First-principles data

[r2SCAN+rVV10] scandium oxide chloride (ScOCl) in Pmmn, orthorhombic, (001) surface plane, outermost layer Cl, subsurface Sc, from the bulk band edges: electron affinity = 3.88 eV
[r2SCAN with HSE06 band edges] zirconium phosphate tungstate (Zr2WO4(PO4)2) in Pbcn, orthorhombic, carbon substituting for oxygen, 8d: 0.07, 0.35, 0.87: E(4+/3+) - E_VBM = 1.60 eV, E_CBM - E(4+/3+) = 3.68 eV, E(+/0) - E_VBM = 2.79 eV, E_CBM - E(+/0) = 2.49 eV, E(0/-) - E_VBM = 3.27 eV, E_CBM - E(0/-) = 2.01 eV